compound, space group, functional, result
Tl2CeSe2Cl2, I4/mmm, r2SCAN + spin-orbit coupling, electronic band gap at the r2SCAN+SOC level 0.55 eV
Ba₅OSe₄, I4, r2SCAN+rVV10, ΔE(VB1–VB2) 0.00 eV